r²SCAN+rVV10//rev-vdW-DF2 predicts that the reaction TiCp(NH)Cl* → Ti(HCl)CpN* on N/Ti-terminated TiN(100) (remark: the same calculation in rev-vdW-DF2 missed its lab check; probably too high; only an estimate, as no saddle converged; the top lies below the separated reactants or products) has a barrier height from the adsorbed reactant to the transition state of 3.13 eV.

HSE06 predicts that Hf on the Dy site in cubic dysprosium oxide [Ia3̄, cubic] (substitutional site 8a, coordination number 6 with O ligands, mean bond length at the site 2.28 Å) (remark: this charge state isn't settled) has a nearest-neighbor Hf-O distance (charge state +1) of 2.11 angstrom, an off-center displacement of Hf (charge state +1) of 0.00 angstrom, a nearest-neighbor Hf-O distance (charge state -1) of 2.11 angstrom and an off-center displacement of Hf (charge state -1) of 0.29 angstrom.

transition-state theory on r²SCAN+rVV10 predicts that the reaction AsH3(g) → AsH2* + H* (dissociative adsorption; AsH2 goes to the Si atom and H to the Ge atom) at the two atoms of one dimer (bare Si and bare Ge) on Si₀.₇₅Ge₀.₂₅ (001) 2x1, clean, fully strained to Si, in-plane strain −1.0% (surface cell area 2.36 nm²) (remark: this method missed its lab check on barriers; one random arrangement of the alloy) has a log10 k (s⁻¹) for barrier crossing from the adsorbed state, 800 °C of 9.6 and a log10 k (s⁻¹) for barrier crossing from the adsorbed state, 1000 °C of 10.1.

r²SCAN+rVV10 predicts that wurtzite-type GaN with boron substituted on 4.17% of the cation sites ((0001) growth plane, +3% biaxial strain, disorder represented by a single quasi-random Ga₄₆B₂N₄₈ supercell) (remark: not checked against measurements) has a low-frequency dielectric constant for E ⊥ c, clamped cell of 10.84 and a c-axis static dielectric constant, strain-clamped of 10.96.

B2GP-PLYP-D3(BJ)//ωB97X-D3(BJ) predicts that the gas-phase dissociative ionization e⁻ + SnCl2(NEtMe) → SnCl2 + NEtMe⁺ (rearranged) + 2 e⁻ (remark: not checked against measurements) has a 0 K thermochemical limit for the reaction of 6.24 eV.

ωB97X-D3(BJ) gives the complex of In(CH₃)₂I with Al(CH₃)I₂ formed when In(CH₃)₃ and AlI₃ exchange ligands in the gas phase (spin singlet) a molar entropy at 298 K and 1 bar referenced to the isolated reactants of -181.0 J/(mol K), a length of the additional In-I bond between the two reactants of 2.85 angstrom, a MBO of the extra In–I bond between the two reactants of 0.52 and an overall charge on the first reactant's atoms by Hirshfeld (stockholder) partitioning of 0.01 e.

transition-state theory on optB88-vdW//r²SCAN+rVV10 gives the reaction Hf(MeCp)2Me(OMe) → C14H19HfO* + H* (by C-H scission; Hf(MeCp)2Me(OMe) = methoxo(methyl)bis(methylcyclopentadienyl)hafnium) at a full inhibitor layer of butanal (bound by butanal → C4H7O* + ½ H2; 3.8 per nm²), less one molecule per cell, on bare Ru(0001) (1.57 nm² cell, gas at 10 Pa) (remark: not checked against measurements; assumes that the H is carried off; with estimated vibrations) a log10 of the site-normalised net rate (s⁻¹) at 150 °C, parallel reactions not considered of -1.2, a log10 of the site-normalised net rate (s⁻¹) at 250 °C, parallel reactions not considered of -1.8 and a log10 of the site-normalised net rate (s⁻¹) at 350 °C, parallel reactions not considered of -2.2.

LAK on r²SCAN geometries predicts that an O atom (bonded to 1 In and 3 Zn; 3.23 Å from the defect) at an O vacancy (charge 0; the missing O was bonded to 1 In and 3 Zn; nearest metals Zn at 1.7 Å, Zn at 1.8 Å, Zn at 2.1 Å, In at 2.2 Å and Zn at 2.9 Å) in amorphous In-Zn-O with In:Zn = 1:5 (remark: such values missed their lab check; a learned potential made the glass; it may ionize in a larger cell) has a ¹⁷O QCC (C_Q) of -1.28 MHz.

HSE06 on r²SCAN geometries predicts that a Zn atom (bonded to 4 O; 3.58 Å from the defect) at an O vacancy (charge 0; the missing O was bonded to 1 In, 1 Ga and 1 Zn; nearest metals Ga at 1.4 Å, In at 1.8 Å, Zn at 2.5 Å, In at 3.5 Å and In at 3.5 Å) in amorphous 1:1:4 indium-gallium-zinc oxide (remark: such values missed their lab check; a learned potential made the glass) has a ⁶⁷Zn C_Q of 25.2 MHz.

r²SCAN on HSE06 geometries predicts that the complex formed by the H interstitial and B on the Si site in sinoite (disilicon dinitride oxide) (charge -1, spin 1/2, about C1 symmetry, nucleus: O with 1 B at 1.48 Å and 1 Si at 1.60 Å, 2.29 Å from the atom with the most spin) (remark: this charge is never the stable one; in a test radical the isotropic part was over 25% off the all-electron value) has an isotropic ¹⁷O HFCC of -26.4 MHz and a uniaxial hyperfine constant b of the oxygen-17 nucleus (A∥ = a + 2b) of -8.43 MHz.

r²SCAN+rVV10 on rev-vdW-DF2 geometries gives an ordered monolayer of the carboxylic acid C19H38O2 (R-COOH → RCOO* + ½ H2, R = octadecyl) on bare Mo(110) substrate (coverage 3.58 molecules nm⁻², 1 per surface cell) (remark: not checked against measurements; a carboxylate has bent over, and binds through its carbon too) an energy change per molecule on reaction of the gas with the uncoated surface (negative if energy is released) of -4.08 eV.

r²SCAN+rVV10 gives the reaction O-Zr(NEtMe)3* + H2O → O-Zr(NEtMe)2(OH)* + HNEtMe (co-reactant's ligand exchange; following O-H* + Zr(NEtMe)4 → O-Zr(NEtMe)3* + HNEtMe; the grafted Zr is bonded to one O and one OH of the surface) on amorphous InGaZnO₄ surface with an OH density of 6.9 nm⁻² (surface cell area 1.16 nm²) (remark: one patch of a glass that a learned potential made) a transition-state interatomic distance of the Zr–O bond made in the reaction of 2.28 angstrom, a transition-state interatomic distance of the H–O bond made in the reaction of 1.75 angstrom, a transition-state interatomic distance of the H–N bond made in the reaction of 1.47 angstrom, a TS bond length of the shorter of the two O–H bonds that are cleaved of 0.99 angstrom, a transition-state interatomic distance of the O–H bond broken in the reaction, larger of two values of 1.11 angstrom and a TS bond length of the Zr–N bond that is cleaved of 2.24 angstrom.

rev-vdW-DF2 predicts that a substitutional Ga impurity at a lattice site 4.6 Å beneath the (110) surface of Ta (remark: this method missed its lab check on pure metals) has an E_form(Ga_Ta) with respect to GaH₃(g) − 3/2 H₂(g) and solid Ta of -1.74 eV.

LDA + Landauer transport gives Mo at the Σ = 9 (221)[11̄0] symmetric tilt grain boundary in fcc Cu (on Cu sites, solute coverage 2.61 atoms/nm²) (remark: the same calculation in r2SCAN missed its lab check on pure metals' clean boundaries; what a magnetic solute adds depends strongly on the functional; the functionals differ on the solute's moment; may not be converged; its magnetic state is unsure) a specific resistance, ↑ spin channel only of 2.01 fΩ m² and a spin-down channel area-specific resistance of 2.01 fΩ m².

r2SCAN gives Cd on Ta's site in θ-TaN [P-6m2] (remark: not checked against measurements) a P_min, lowest principal value of the elastic dipole tensor Pij (P > 0 for expansion) of 2.6 eV, a middle principal value of the elastic dipole tensor Pij (positive = expands the crystal) of 10.8 eV and a maximum eigenvalue of the elastic dipole tensor Pij (positive = expansive) of 10.8 eV.

HSE06-D3(BJ)//r²SCAN+rVV10 gives the reaction Hf(NEtMe)4 → HfC12H32N4(H)* (in which the surface's O-H bond parts, with what it took from the surface in brackets; Hf(NEtMe)4 = tetrakis(ethylmethylamido)hafnium) at a full inhibitor layer of butanethiol (bound by BuSH + OH* → C4H9S* + H2O; 3.3 per nm²), less one molecule per cell, on amorphous HfO₂ surface with an OH density of 6.7 nm⁻² (1.19 nm² surface unit cell) (remark: not checked against measurements; one patch of a glass that a learned potential made) a reaction energy with the products still adsorbed, referenced to the separated reactants of -1.70 eV.

r²SCAN+rVV10 predicts that a stack of α-In2Se3-type Ga2Se3 (fourfold side down), α-In2Se3-type Ga2Se3 (fourfold side up) and α-In2Se3-type Ga2Se3 (fourfold side down) (bottom to top) in AbBcA BaCcB CaAbC stacking (sites lettered from the bottom, anions in capitals) (remark: not checked against measurements) has a vertical distance between the adjacent surface atomic planes of layers 1 and 2, counted from the bottom of 3.213 angstrom and a vertical distance between the adjacent surface atomic planes of layers 2 and 3, counted from the bottom of 3.289 angstrom.

rev-vdW-DF2 predicts that SiH₂OCH(CH₂N(CH₃)₂)(CH₃)* → dmap* + SiH₂* on Si-terminated NiSi₂(111) (dmap: 1-dimethylamino-2-propoxide) (remark: this method missed its lab check) has a barrier height from the adsorbed reactant to the transition state of 0.81 eV.

CCSD(T)//ωB97X-D3(BJ) predicts that the gas-phase dissociative ionization e⁻ + SiMe2(OEt) → SiMe(OEt) + CH3⁺ + 2 e⁻ (remark: not checked against measurements) has a 0 K thermochemical limit for the reaction of 11.96 eV.

r²SCAN+rVV10//rev-vdW-DF2 predicts that CO2 adsorbed on Al-terminated Al3Ti(110) (remark: the same calculation in rev-vdW-DF2 missed its lab check) has a ΔE_ads (negative for stable adsorption) of -0.85 eV and a formation energy (gas-phase references: H₂O, CH₄, H₂) of 1.47 eV.

PBE0-D3(BJ)//ωB97X-D3(BJ) gives the process e⁻ + Ge(OAc)₂ → Ge(OAc) + OAc⁻ (dissociative attachment, gas phase) (remark: not checked against measurements) a 0 K thermochemical limit for the reaction of 0.94 eV.

ωB97X-D3(BJ) gives the metathesis reaction HfF₄ + AlI₃ → HfF₃I + AlFI₂ in the gas phase a Hf-I bond length in the first product (bond formed by the reaction) of 2.67 angstrom, a first-product Mayer bond order for the newly created Hf–I bond of 1.11, a charge on Hf in the first product from Hirshfeld population analysis of 0.89 e, an interatomic distance R(Al-F) of the newly created bond in the second product of 1.64 angstrom, an Al–F Mayer bond order in the second product (new bond) of 1.14 and a charge on the aluminum centre in the second product by Hirshfeld partitioning of 0.50 e.

r²SCAN+rVV10 on rescaled r²SCAN geometries predicts that F diffusing interstitially in cubic ScAl [Pm3̄m, cubic] (remark: not checked against measurements) has a classical energy barrier to three-dimensional migration (no ZPE) of 1.09 eV and a migration energy Em for three-dimensional diffusion including r2SCAN ZPE of 1.10 eV.

DD-PBE0 gives nitrogen incorporated in place of oxygen in an amorphous Ga-Zn-O network (Ga-to-Zn ratio of 1 to 2) (fourfold oxygen site, Zn–O bonds of 1.95, 1.97, 2.00 and 2.02 Å before substitution, εF at the CBM, ½N₂ and ½O₂ as references) (remark: a learned potential made the glass; not checked against measurements, and a related check on crystals missed; one site in one model) a formation energy in charge state +1 of 6.30 eV and a formation energy in charge state -1 of 3.29 eV.